{"formula": "LaCu4In", "sg": "F-43m, cubic", "xc": "hybrid DFT (HSE06)", "theoretical E_g (direct) [eV]": 0.617}